First-principles data

PBE predicts that a (100) slab of InBi (indium bismuthide) [P4/nmm] (7.3 Å thin film) (remark: doubtful: it includes the strain energy of another functional's geometry) has a surface energy σ of 0.3 J/m².
PBEsol+U predicts that a (10-11) slab of ilmenite-type nickel(II) titanate (8.4 Å thin film) (remark: doubtful: it includes the strain energy of another functional's geometry) has a surface energy σ of 1.4 J/m².